Q: What does PET-OMAD-S (machine-learned potential) give for Pb2ZnN2 in I4/mmm, tetragonal (5 GPa)?
A: The volume is 16.7 Å³ per atom.

Task: estimate the SevenNet-0 (machine-learned potential) result for Ir3Co5 in Fmm2, orthorhombic.
Answer: volume 12.2 Å³ per atom